At the DFT-PBEsol level, neutral hydrogen at an interstitial site in sphalerite ZnTe (supercell size: 32 atoms, chemical potential limit: Te-rich) shows an E_f of 2.05 eV.